When orthorhombic MgZr5Zn6 in Immm, No. 71 is calculated with r²SCAN, the partial DOS of Zr 4d states at EF per eV and Zr atom is 0.98 and the partial DOS of Zn 3d states at EF per eV and Zn atom is 0.012. We ran r²SCAN on monoclinic Y3PdSn3 in C2/m, No. 12 and found that its partial DOS of Y 4d states at EF per eV and Y atom is 0.65, its partial DOS of Pd 4d states at EF per eV and Pd atom is 0.19, its partial DOS of Sn 5s states at EF per eV and Sn atom is 0.012 and its partial DOS of Sn 5p states at EF per eV and Sn atom is 0.27. We ran r²SCAN on orthorhombic Rh7Ir5 in Cmmm, No. 65 and found that its partial DOS of Rh 4d states at EF per eV and Rh atom is 1.09 and its partial DOS of Ir 5d states at EF per eV and Ir atom is 0.99. We ran r²SCAN on monoclinic Sr2AmOsO6 in P21/c, No. 14 and found that its partial DOS of Sr 4d states at EF per eV and Sr atom is 0.002, its partial DOS of Am 6d states at EF per eV and Am atom is 0.004, its partial DOS of Am 5f states at EF per eV and Am atom is 0.19, its partial DOS of Os 5d states at EF per eV and Os atom is 0.045 and its partial DOS of O 2p states at EF per eV and O atom is 0.006. We ran r²SCAN on monoclinic La5YS6 in C2/m, No. 12 and found that its partial DOS of La 5d states at EF per eV and La atom is 0.86, its partial DOS of La 4f states at EF per eV and La atom is 0.22, its partial DOS of Y 4d states at EF per eV and Y atom is 0.77 and its partial DOS of S 3p states at EF per eV and S atom is 0.068. We ran r²SCAN on orthorhombic Zr6FeZn5 in Immm, No. 71 and found that its partial DOS of Zr 4d states at EF per eV and Zr atom is 0.88, its partial DOS of Fe 3d states at EF per eV and Fe atom is 0.74 and its partial DOS of Zn 3d states at EF per eV and Zn atom is 0.011. When tetragonal Co8Pd in I4/mmm, No. 139 is calculated with r²SCAN, the partial DOS of Co 3d states at EF per eV and Co atom is 0.62 and the partial DOS of Pd 4d states at EF per eV and Pd atom is 0.32. When monoclinic Hf2ZrNiPd3As4 in Pm, No. 6 is calculated with r²SCAN, the partial DOS of Hf 5d states at EF per eV and Hf atom is 0.16, the partial DOS of Zr 4d states at EF per eV and Zr atom is 0.23, the partial DOS of Ni 3d states at EF per eV and Ni atom is 0.13, the partial DOS of Pd 4d states at EF per eV and Pd atom is 0.060, the partial DOS of As 4s states at EF per eV and As atom is 0.004 and the partial DOS of As 4p states at EF per eV and As atom is 0.056. When monoclinic CaAsN in P21/m, No. 11 is calculated with r²SCAN, the partial DOS of Ca 3d states at EF per eV and Ca atom is 0.004, the partial DOS of As 4s states at EF per eV and As atom is 0.004, the partial DOS of As 4p states at EF per eV and As atom is 0.037 and the partial DOS of N 2p states at EF per eV and N atom is 0.010. We ran r²SCAN+rVV10 on orthorhombic La2CoSe in Cmcm, No. 63 and found that its partial DOS of La 5d states at EF per eV and La atom is 0.46, its partial DOS of La 4f states at EF per eV and La atom is 0.076, its partial DOS of Co 3d states at EF per eV and Co atom is 0.29 and its partial DOS of Se 4p states at EF per eV and Se atom is 0.042. When tetragonal Sc2Zn2Sn in P4/mbm, No. 127 is calculated with r²SCAN, the partial DOS of Sc 3d states at EF per eV and Sc atom is 0.62, the partial DOS of Zn 3d states at EF per eV and Zn atom is 0.010, the partial DOS of Sn 5s states at EF per eV and Sn atom is 0.016 and the partial DOS of Sn 5p states at EF per eV and Sn atom is 0.11. We ran r²SCAN on orthorhombic MoInSn in Fddd, No. 70 and found that its partial DOS of Mo 4d states at EF per eV and Mo atom is 0.92, its partial DOS of In 5s states at EF per eV and In atom is 0.040, its partial DOS of In 5p states at EF per eV and In atom is 0.19, its partial DOS of Sn 5s states at EF per eV and Sn atom is 0.027 and its partial DOS of Sn 5p states at EF per eV and Sn atom is 0.22.